Simulation summary

Compound, Space group, Functional, Total magnetic moment per atom [μB per atom]
Ta₂Au₂Al₂C, "P3̄m1, trigonal", r²SCAN, 0.0
Ta₄C₃N, "Pm3̄m, cubic", HSEsol, 0.0
aluminium tantalate (AlTaO₄), "C2/m, monoclinic", r²SCAN, 0.0
Cu₂HgSnTe₄, "Pna2₁, orthorhombic", r²SCAN+rVV10, 0.0
Cu₃Sc₂IrO₆, "C2/m, monoclinic", r²SCAN+U, 0.0
C₂SF₆, "P1̄, triclinic", r²SCAN+rVV10, 0.0
TaW₃C₄, "P6̄m2, hexagonal", r²SCAN, 0.0
CaIr₂SiAs, "P4/nmm, tetragonal", r²SCAN, 0.0